First-principles data

* BaZnIn3 (I4mm): r²SCAN r2SCAN superconducting coherence length in the clean limit 2882 nm, clean-limit London penetration depth (r2SCAN) 48 nm, λep⟨(ħω)²⟩ 55.6 meV², logarithmic average phonon frequency ω_log in r2SCAN 9.5 meV
* BaZnAl3 (I4mm): r²SCAN r2SCAN superconducting coherence length in the clean limit 2328 nm, clean-limit London penetration depth (r2SCAN) 51 nm, λep⟨(ħω)²⟩ 185.3 meV², logarithmic average phonon frequency ω_log in r2SCAN 17.2 meV